formula  case  method  Bader charge on the adsorbate (net, positive for electron loss) [e]  Φ(with adsorbate) − Φ(without adsorbate) [eV]
CF4 adsorbed on Ru(0001), with a quarter layer of O in hcp hollows (2×2)  coverage 0.99 per nm², intact  r2SCAN+rVV10  -0.03  -0.26